According to r2SCAN+rVV10, a vacuum-separated Hf$_{0.5}$Zr$_{0.5}$O$_{2}$ (110) slab containing 8 cation planes and constructed from the non-centrosymmetric orthorhombic structure (space group Pca2_1) (c-axis polarization, plane-by-plane Hf/Zr alternation, top and bottom each with 2 × (2 F in place of one O) per 37 Å² cell) (remark: not checked against measurements) has a mean bond length of surface oxygen with 3 cation neighbours of 2.08 Å and a mean net Bader charge of surface O coordinated to 3 metal atoms of -1.31 e. According to r2SCAN+rVV10, an isolated slab with 8 metal-atom layers built from bulk P21/c ZrO$_{2}$ in the (110) orientation (5 H$_{2}$O(ads) per side per cell, cell area 39 Å²) (remark: not checked against measurements) has a mean bond length of surface oxygen with 3 cation neighbours of 2.09 Å, a mean net Bader charge of surface O coordinated to 3 metal atoms of -1.30 e, an average bond length d$_{avg}$ between surface OH and its 1 coordinating cation of 2.13 Å, a mean Bader charge q$_{B}$ of surface OH ligands bound to 1 metal centre of -0.70 e, a mean surface M–(μ_2-OH) distance of 2.18 Å and a Bader group charge averaged over surface OH species with 2-fold cation coordination of -0.70 e. According to r2SCAN+rVV10, a vacuum-separated HfO$_{2}$ (111) slab containing 5 cation planes and constructed from the non-centrosymmetric orthorhombic structure (space group Pca2_1) (polar axis along c, under -3% biaxial strain, clean surfaces labeled by the as-cut polarization) (remark: not checked against measurements; the film left that phase as it relaxed, and what it became depends on the search) has an avg. O bond length (O CN = 3, positive polar face) of 2.18 Å, an average Bader charge on O atoms bonded to 3 cations at the positively polarized surface of -1.34 e, an avg. O bond length (O CN = 4, positive polar face) of 2.17 Å and an average Bader charge on O atoms bonded to 4 cations at the positively polarized surface of -1.34 e. According to r2SCAN+rVV10, a (11-20)-cut slab of B4 (wurtzite, P63mc) ZnO with 10 cationic layers and vacuum on both sides (ε$_{∥}$ = -2% (biaxial), no surface passivation) (remark: not checked against measurements) has a mean bond length of surface oxygen with 3 cation neighbours of 1.89 Å and a mean net Bader charge of surface O coordinated to 3 metal atoms of -1.21 e.